r2SCAN+rVV10 run on Bi2Au2Cs (P2_1/m), (102) face (remark: perhaps lowered by a distortion) finished: surface energy = 0.49 J/m²
r2SCAN+U+rVV10 run on NiLa4O8 (Cmmm), (111) face, without spin polarization finished: surface energy = 1.26 J/m²
r2SCAN+rVV10 run on SnH4 (tin(IV) hydride) (C2/c), (31-1) face finished: surface energy = 0.09 J/m²
DFT-r2SCAN run on GaCoMn2 (Imm2), (010) face finished: surface energy = 1.81 J/m²
DFT-r2SCAN run on Pd2PrSi2 (I4/mmm), (104) face finished: surface energy = 1.40 J/m²
optB86b-vdW run on Au2PdTe6 (P-31m), (2-1-11) face finished: surface energy = 0.42 J/m²
r2SCAN+rVV10 run on Sc2N (P-3m1), (0001) face finished: surface energy = 1.53 J/m²
r2SCAN+rVV10 run on GaNbCo2 (P4/mmm), (111) face finished: surface energy = 2.32 J/m²
DFT-r2SCAN run on Ti2MnFe3 (P63/mmc), (11-23) surface finished: surface energy = 2.51 J/m²
DFT-r2SCAN run on Ag8Zn3NiSc4F28 (P-1), (101) surface finished: surface energy = 0.51 J/m²
DFT-r2SCAN run on Pt7Rh16Mo (Cm), (110) face finished: surface energy = 2.45 J/m²
DFT-PBEsol run on Zr5Ge3 (P63/mcm), (10-10) surface finished: surface energy = 2.13 J/m²
DFT-r2SCAN run on Mg3Ag4Ga (R-3m), (0001) surface finished: surface energy = 0.98 J/m²
DFT-r2SCAN run on W5N6 (P6_3/mcm), (21-30) face finished: surface energy = 2.86 J/m²
r2SCAN+rVV10 run on Cu2HgSnTe3S (Cm), (021) surface finished: surface energy = 0.45 J/m²
DFT-r2SCAN run on Mg15MoSi16O48 (Cm), (100) surface (remark: may be polar) finished: surface energy = 1.00 J/m²